Simulation summary

ZrV2Te6, freestanding sheet; DFT-HSE06; workfunction: 5.6 eV